First-principles data

Calculations on Ag3CuSb4 in Cm with PET-OMat-S (machine-learned potential) (remark: doubtful) yield an energy of mixing from AgSb and CuSb in the Cmcm structure of 6.401 meV/atom. Calculations on the (110) facet of RuMnNbTi in P4mm (d_slab = 19.3 Å) with DFT-r2SCAN yield a work function of 4.54 eV. Calculations on a sheet of Zr2NbSe6 with HSEsol yield a work function of 5.20 eV. Calculations on chalcopyrite CdSiAs2 in I-42d with GW (G0W0@r2SCAN) yield a calculated band gap of 1.51 eV. In experiments on it, the band gap is 1.55 eV (chalcopyrite). Calculations on a neutral Cu-on-Zn antisite defect (Cu(Zn)) (10-fold site) in SnZn8Cu4 in C2/m (supercell size: 26 atoms) with DFT-HSE06 yield a density of states within about 0.4 eV of the Fermi level of 0.250 states/eV per atom. With N12, we obtain for O substituting for Br in hexagonal LaBr3 in P63/m (16.7% O) a net spin moment of the cell of 1 μB and a largest spin moment on one atom of 0.384 μB. With DFT-PBEsol, we obtain for the (100) facet of CoCr5 in Cmmm (d_slab = 5.9 Å) (remark: doubtful) a mean distance to the nearest neighbour of 2.393 Å, a distance between the film's outermost nuclei of 3.964 Å and a shortest distance between two atoms of 2.359 Å. With WC, we obtain for the (100) facet of VAgBaTe3 in P21/m (d_slab = 7.8 Å) a work function of 4.41 eV. Calculations on P replacing Te (P(Te)) in Li2K2SeTe in P4mm (1 out of 4) with r2SCAN+D3(BJ) yield a net spin moment of the cell of 1 μB and a largest spin moment on one atom of 0.489 μB. With DFT-r2SCAN, we obtain for Mo10NbTa in C2/m a formation energy of -0.07 eV/atom. With DFT-PBEsol, we obtain for Cu2NiSr in R-3m a bulk modulus of 70 GPa. With r2SCAN+rVV10, we obtain for the (101) facet of Sc2Ge in P4/nmm (d_slab = 10.6 Å) a work function of 2.64 eV. Calculations on Mo on a lattice site (Mo(Se)) in t-selenium (3.7% Mo-doped) with DFT-HSE06 (remark: doubtful) yield a net spin moment of the cell of 2 μB and a largest spin moment on one atom of 1.570 μB. Calculations on a neutral Ga vacancy (V(Ga)) in Ga3Co3Ge in R-3m (supercell size: 28 atoms, reference: pure elements) with DFT-PBEsol yield a formation energy of 1.48 eV. Calculations on a (100) film of CaZn2GaSi (about 8 Å thick (on the ordered crystal's own axes)) with DFT-HSE06 (remark: doubtful) yield a density of states within about 0.2 eV of the Fermi level of 0.244 states/eV per atom. With DFT-r2SCAN, we obtain for the (010) facet of BiCaO2Cl in P21/m (d_slab = 8.2 Å) an ionization energy of 6.04 eV. Calculations on TaBiCa2O6 in R-3 with DFT-HSE06 yield a calculated widest gap near the Fermi level of 3.454 eV and a calculated gap between filled and empty levels of 3.454 eV. Calculations on the (101) facet of PtFeTa4 in P4/mcc (d_slab = 3.9 Å) with DFT-PBEsol yield a density of states within about 0.2 eV of the Fermi level of 1.134 states/eV per atom. With PET-OMat-S (machine-learned potential), we obtain for neutral interstitial N (N(i)) in Fe2Nb2Y in I4/mmm (supercell size: 25 atoms, reference: pure elements) a formation energy of -1.33 eV. Calculations on LaRuNiGa2 in P4/nmm with DFT-PBEsol yield a density of states within about 0.4 eV of the Fermi level of 0.725 states/eV per atom. Calculations on the (10-10) facet of BiSnCs in P63mc (d_slab = 11.9 Å) with DFT-r2SCAN yield a work function of 2.99 eV. Calculations on a neutral Al vacancy (V(Al)) in AlZn2AgSc4 in R-3m (supercell size: 32 atoms) with DFT-HSE06 yield a density of states within about 0.4 eV of the Fermi level of 0.567 states/eV per atom. Calculations on In replacing Ge (In(Ge)) (next to 1 Ni, 3 Ru and 5 Ti) in NiRuTi2Ge2 in Pmn21 (1 out of 8) with DFT-r2SCAN yield a density of states within about 0.4 eV of the Fermi level of 0.652 states/eV per atom. With BEEF-vdW, we obtain for the (100) facet of Ga2I3 in P21/c (d_slab = 12.8 Å) (remark: doubtful: it includes the strain energy of another functional's geometry) a surface energy of 0.12 J/m2.